First-principles data

DFT-LDA predicts that ordered Hf0.75Zr0.25O2 [Pmm2, orthorhombic] has a theoretical band gap of 4.25 eV.
AM05 gives YScTa2O8 [P2] a volume of 12.0 Å³ per atom.